DFT results

## orthorhombic AgAsSe in Pnma
r²SCAN results
lowest zone-center optical phonon frequency (negative if imaginary): 13.79 1/cm

## rhombohedral NaAg2ScCl6 in R-3, uniaxial ε_[1-100] = +2%, ε⊥ = 0
GGA-PBEsol results
lowest zone-center optical phonon frequency (negative if imaginary): 35.81 1/cm
average high-frequency dielectric constant: 3.841
mean long-wavelength refractive index: 1.960

## Fe2Co3Pd in P4mm, on the lattice of Fe2Co3Ni
r²SCAN results
lowest zone-center optical phonon frequency (negative if imaginary): 88.05 1/cm

## AlSb (aluminium antimonide), (110)-plane biaxial strain: +0.8%
GGA-PBEsol results
lowest zone-center optical phonon frequency (negative if imaginary): 306.6 1/cm
average lattice thermal conductivity at room temperature: 41.15 W/m-K
average κL at room temperature (isotopically pure): 42.17 W/m-K
experimental value: unstrained AlSb (zincblende, F-43m): thermal conductivity = 57 W/(m K) (298 K)

## orthorhombic WO2Cl2 (tungstyl chloride) in Pmc21, (100)-plane biaxial strain: -2%
r²SCAN+rVV10 results
lowest zone-center optical phonon frequency (negative if imaginary): 45.69 1/cm

## CdI2-type silicon(IV) sulfide, P = 3 GPa
r²SCAN+D3(BJ) results
lowest zone-center optical phonon frequency (negative if imaginary): 253.5 1/cm
average lattice thermal conductivity at room temperature: 32.04 W/m-K
κL perpendicular to c at room temperature: 44.04 W/m-K
lattice thermal conductivity κL along c at room temperature: 8.029 W/m-K
average κL at room temperature (isotopically pure): 32.69 W/m-K

## hexagonal NaCdSb in P63/mmc
GGA-PBEsol results
lowest zone-center optical phonon frequency (negative if imaginary): -68.95 1/cm

## rhombohedral In2B3P4As in R3m
GGA-PBEsol results
lowest zone-center optical phonon frequency (negative if imaginary): 26.76 1/cm

## TaRu3Co2 in P-6m2
GGA-PBEsol results
lowest zone-center optical phonon frequency (negative if imaginary): 50.05 1/cm

## ZrNiAl-type LaPdSn, +1.5% uniaxial deformation along [11-20]
GGA-PBEsol results
lowest zone-center optical phonon frequency (negative if imaginary): 78.59 1/cm

## tetragonal Y6Co4NiPd in I4/mmm, +2.4% uniaxial deformation along [100]
PET-OMat-S (machine-learned potential) results
lowest zone-center optical phonon frequency (negative if imaginary): 58.20 1/cm

## monoclinic Tl2HSeBr in P21/m, (001) biaxial strain, ε∥ = +2.4%, ε⊥ = 0
GGA-PBEsol results
lowest zone-center optical phonon frequency (negative if imaginary): 17.26 1/cm
average high-frequency dielectric constant: 7.200
mean long-wavelength refractive index: 2.683